Calculated properties

| Compound | Symmetry | Case | Theory | Remark | Result |
|---|---|---|---|---|---|
| TiBr4 adsorbed on the α-quartz SiO2 (0001) surface (9.7 geminal silanols nm⁻²) | - | molecular adsorbate, areal density 0.70 nm⁻² | ωB97M-V//r2SCAN+rVV10 | the same calculation in r2SCAN+rVV10 missed its lab check | adsorption energy (negative if bound) -0.72 eV |
| Ag in place of one Ru atom 4.2 Å below the Ru(0001) surface | - | - | rev-vdW-DF2 | this method missed its lab check on pure metals | substitution energy (Ag taken from solid Ag, Ru returned to solid Ru) 1.68 eV |
| zinc-blende InP | F-43m | Nb on In's site, with the pure elements as reservoirs | HSE | a hybrid suits this metal reservoir poorly; not checked against measurements | formation energy with Fermi level in mid gap 0.89 eV; most stable charge with Fermi level in mid gap 0.00 e; formation energy with Fermi level at valence band top (charge +2) 0.09 eV; formation energy with Fermi level at valence band top (charge +1) 0.29 eV; formation energy with Fermi level at valence band top (charge 0) 0.89 eV |
| OH-terminated amorphous InGaZnO4 (6.9 OH nm⁻²) | - | surface Zn atom (bonded to 4 O; 2.6 Å below the adsorbate-free surface's top heavy atom) beside the adsorbed product of the step O-ZrCl3* + H2O → O-ZrCl2(OH)* + HCl (earlier: ZrCl4 binds at O-H and loses Cl as HCl), 0.86 nm⁻² coverage | r2SCAN ΔSCF on r2SCAN+rVV10 geometries | its lab check passed, but had no case like this; one small patch, and a learned potential made the glass; the surface is metastable, as it has a lower form; the product may have lower forms | core-level Zn 2p3/2 binding-energy shift (relative to the substrate's own line) 0.02 eV; initial-state part of the Zn 2p3/2 shift (relative to the substrate's own line) -0.05 eV; final-state (screening) part of the Zn 2p3/2 shift (relative to the substrate's own line) 0.07 eV |
| reaction Ti(CH3CH(CH3)O)3N* → Ti(CH3CH(CH3)O)3* + N* on N/Ti-terminated TiN(100) | - | - | harmonic transition-state theory on RPBE//rev-vdW-DF2 | the saddle has no imaginary mode on a rigid slab | log10 of the forward rate constant in s⁻¹ (200 °C) -9.6; log10 of the forward rate constant in s⁻¹ (300 °C) -5.6; log10 of the forward rate constant in s⁻¹ (400 °C) -2.8 |
| P21/c ZrO2 | - | in-plane lattice fixed to the polar phase's (001) plane at -2% biaxial strain, most stable orientation of this phase | r2SCAN+rVV10 | - | density 6.017 g/cm³; effective polar phonon frequency 369 cm-1 |
| reaction of adsorbed cyclo[C(CHCH3)CHCHCHCH] with adsorbed O to adsorbed cyclo[C(CHCH2)CHCHCHCH] and OH on Rh(211) | - | - | RPBE//rev-vdW-DF2 | - | activation barrier from the separately adsorbed reactants 1.36 eV |
| SiHI2_ad → SiI2_ad + H_ad on TiSi2(021) (C49 phase, Si termination, axes b > c > a) | - | - | rev-vdW-DF2 | this method missed its lab check; the surface itself rearranges; a lower path, on which other bonds change too, may exist | activation barrier from the adsorbed reactant 0.56 eV |
| *SiH2F2 → *SiHF2 + *H on the Co/Si-terminated CoSi(100) facet | - | - | harmonic transition-state theory on optB88-vdW//rev-vdW-DF2 | the same calculation in rev-vdW-DF2 missed its lab check on barriers; it probably has a faster way to split | log10 of the forward rate constant in s⁻¹ (200 °C) 10.1; log10 of the forward rate constant in s⁻¹ (300 °C) 10.6; log10 of the forward rate constant in s⁻¹ (400 °C) 10.9; log10 of the backward rate constant in s⁻¹ (300 °C, per site at unit coverages) 10.3; log10 of the reaction probability per collision from the gas (300 °C) 0.0 |
| gaseous TiCl4(OMe2) | - | name: tetrachloro(dimethyl ether)titanium | binary-encounter-Bethe (BEB) theory on Hartree-Fock orbitals with an ωB97M-V threshold | not checked against measurements; Hartree-Fock's electronic state may differ from DFT's | electron-impact ionization rate coefficient (Maxwellian electrons, kT = 2 eV) 3.1e-16 m³/s; electron-impact ionization rate coefficient (Maxwellian electrons, kT = 3 eV) 3.1e-15 m³/s; electron-impact ionization rate coefficient (Maxwellian electrons, kT = 5 eV) 2.4e-14 m³/s; electron-impact ionization rate coefficient (Maxwellian electrons, kT = 10 eV) 1.4e-13 m³/s |
| wurtzite GaN | - | F-H pair (F_{i}–H_{i}), charge +1, spin 1/2, about C1 symmetry, nucleus: Ga with 4 N at 1.93 to 1.96 Å, 4.32 Å from the atom with the most spin | PBEsol on HSE06 geometries | a lower, rearranged state exists | quadrupole coupling eQVzz/h of ⁶⁹Ga -6.72 MHz; net spin on the atom (in its Voronoi cell) 0.010 electrons |
| O-site F dopant in amorphous InGaZnO (In/Ga/Zn = 1/1/2) | - | EF = E_CBM, chemical potentials from ½F2 and ½O2, O site with bonds of 1.92 Å to Ga, 1.94 and 2.03 Å to Zn and 2.20 Å to In before substitution | HSE06 (relaxed in HSE06) | a learned potential made the glass; not checked against measurements; one site in one model | formation energy (charge +1) -0.58 eV |
| the gas-phase dissociation SeMe(CF3) → Se(CF3) + CH3 | - | - | r2SCAN-D4//ωB97X-D3(BJ) | not checked against measurements | bond dissociation energy at 0 K 2.64 eV |
| gaseous In(acac) | - | name: (acetylacetonato)indium | ωB97M-V//ωB97X-D3(BJ) | the ion is at best metastable | C 2p share of the extra electron's orbital in the relaxed anion 62 %; O 2p share of the extra electron's orbital in the relaxed anion 23 %; H 1s share of the extra electron's orbital in the relaxed anion 9 %; share of the extra electron's orbital in the relaxed anion that lies outside the free atoms' occupied shells 6 %; root-mean-square radius of the extra electron's orbital in the relaxed anion 2.1 Å |
| the gas-phase dissociative ionization e⁻ + YH2(NH2) → YH(NH2)⁺ + H + 2 e⁻ | - | - | r2SCAN-D4//ωB97X-D3(BJ) | not checked against measurements | thermochemical threshold energy at 0 K 8.70 eV |
| H/Si(100)-(2×1) (1 H per dimer atom) vs a-SiO2 (OH density 4.1 nm⁻²) | - | initial uptake of B2H6 with no inhibitor, precursor gas at 10 Pa | transition-state theory on HSE06-D3(BJ)//r2SCAN+rVV10 (no better than guessing on published processes) | r2SCAN+rVV10 missed its lab check on sticking probabilities; first steps on ideal surfaces, not a film's selectivity; one patch of a glass that a learned potential made; the slab has a lower form; this approach missed its lab check on selectivity; uptake on H-terminated Si may be too low | log10 of the uptake rate on H-terminated Si over that on SiO2 (400 °C) -2.9; log10 of the uptake rate on H-terminated Si over that on SiO2 (500 °C) -2.3; log10 of the uptake rate on H-terminated Si over that on SiO2 (600 °C) -1.9 |
| amorphous oxide with a metal composition of In:Ga:Zn = 2:1:1 | - | O atom (bonded to 2 In and 1 Ga at 1.80 to 2.19 Å), quenched, defect-free, sample ID 1 | HSE06 on r2SCAN geometries | such values missed their lab check; a learned potential made the glass | quadrupole coupling C_Q of ¹⁷O 5.69 MHz |
| COS adsorbed on bare monoclinic HfO2(-111) | - | coverage 0.76 per nm², intact | ωB97M-V//r2SCAN+rVV10 | not checked against measurements | adsorption energy (negative if bound) -1.54 eV |
| unsupported 8-cation-layer (001) slab cleaved from ferroelectric o-Hf0.5Zr0.5O2 (Pca21) | - | slab with 2 H2O taken up per side in a 26 Å² cell, c as the polar axis, Hf planes alternating with Zr planes, positive/negative faces defined as cut | one-shot HSE06 on r2SCAN+rVV10 orbitals and geometries | the same calculation in r2SCAN+rVV10 missed its lab check; the film left that phase as it relaxed, and what it became depends on the search; rough, as the bare film leaves this phase | energy change from the bare film (per H2O taken up, negative if favorable) -1.367 eV |
| bare Si(001)-(2×1) surface with rebonded SB steps | - | reaction PH3(g) → PH2* + H* (dissociative adsorption) at the two atoms of the upper terrace's last dimer (bare Si and bare Si), cell cross-section 4.73 nm² parallel to the surface | transition-state theory on rev-vdW-DF2//r2SCAN+rVV10 | r2SCAN+rVV10 missed its lab check on barriers; a bare dimer is flat rather than buckled in some state; the steps were kept buckled, though a level form with spins is lower in some methods | log10 of the rate constant of crossing the barrier in s⁻¹ (from the adsorbed state, 800 °C) 9.1; log10 of the rate constant of crossing the barrier in s⁻¹ (from the adsorbed state, 1000 °C) 9.6 |
| rutile SnO2 | - | vacancy-H pair (Vac_{Sn}–H_{i}), charge -3, atom: O with 1 H at 0.99 Å and 2 Sn at 2.05 to 2.09 Å, 1.0 Å from the defect | HSE06 ΔSCF on r2SCAN geometries | such values missed their lab check | core-level O 1s binding-energy shift (relative to the perfect crystal) 0.14 eV |
| S at the Cu(111)/h-BN interface (coherent, 2 BN layers) | - | areal solute density 1/0.66 nm⁻², commensurate 1:1 surface cells, θ = 0°, ε(BN) = 0.7%, 0.7% | r2SCAN+rVV10 | not checked against measurements; an idealized interface, with no sites tried inside the BN; includes a transfer of charge that parted faces wouldn't have | free-surface segregation energy from a substitutional site in bulk Cu (negative if bound) (solute on the BN fracture surface) 1.75 eV |
| O⁺ loss from the rearranged gas-phase As(O)H⁺ ion to give AsH | - | - | ωB97M-V//ωB97X-D3(BJ) | not checked against measurements | dissociation energy at 0 K 10.30 eV |
| substitutional N on the O site in amorphous Ga-Zn-O (Ga:Zn = 1:2) | - | fourfold O site in the pristine host, with Ga at 1.85 Å and Zn at 1.97, 2.02 and 2.12 Å | r²SCAN | a learned potential made the glass; not checked against measurements, and a related check on crystals missed; a single hole may be bound too weakly; one site in one model | transition level below conduction band (+1/0) 1.45 eV; transition level below conduction band (0/-1) 0.35 eV; transition level above valence band (+1/0) 0.09 eV; transition level above valence band (0/-1) 1.19 eV |